With DFT (r2SCAN), we obtain for Nb$_3$ScO$_9$(100) in P2$_1$/m, No. 11 an E$_{vac}$ − E$_{VBM}$ of 8.24 eV.

Calculations on Ti$_3$SiC in Cmcm, No. 63 with DFT (r2SCAN) yield a K$_0$ of 174 GPa.